DFT results

With PBEsol on HSE06 geometries, we obtain for an indium monovacancy in InGaZnO4 in No. 10 (Ga and Zn ordered in rows, charge -1, spin 1, on the In site with 6 O at a mean 2.19 Å, about C2h symmetry, nucleus: Ga with 5 O at 1.87 to 2.17 Å, 4.8 Å from the atom with the most spin, mean of 4 alike) (remark: this charge is never the stable one; the isotropic part lacks core polarization) a Fermi contact term for ⁶⁹Ga of -5.26 MHz and a dipolar hyperfine coupling T(⁶⁹Ga) (A∥ = A_iso + 2T) of 0.21 MHz.
With ωB97M-V//r²SCAN+rVV10, we obtain for the reaction OH* + Hacac → acac* + H2O (Hacac = acetylacetone (enol)) on methylated amorphous SiO2 (a model of SiOCH), with 2.8 Si-CH3 and 1.4 OH per nm² (1.45 nm² cell) (remark: not checked against measurements; one patch of a glass that a learned potential made; the slab may have a lower form) an adsorbed-product state energy with respect to the isolated reactants of 0.06 eV, a ΔE_r for non-interacting reactants going to non-interacting products of 0.09 eV and a ΔE_des (gaseous product) of 0.03 eV.